Computed values

optB88-vdW gives Ta₃RuN₄ (space group P3̄m1) a volume per atom of 10.7 Å³ per atom.